First-principles data

amorphous InGaZnO4 (cooled at 270 K/ps), In atom (neighbours O at 2.00, 2.12, 2.13 and 2.18 Å; H at 1.93 Å; nearest metal Ga at 3.08 Å; 1.93 Å from the defect) at an O vacancy holding one H (charge 0; as H on metal; the missing O was bonded to 2 In and 1 Zn; nearest metals In at 1.8 Å, In at 2.0 Å, In at 2.6 Å, Ga at 3.2 Å and Ga at 3.3 Å) / DFT (r2SCAN) (remark: a learned potential made the glass; this form is never the stable one in HSE06) / net s spin on the atom (in its PAW sphere): 0.005 electrons / net p spin on the atom (in its PAW sphere): 0.007 electrons / net d spin on the atom (in its PAW sphere): 0.002 electrons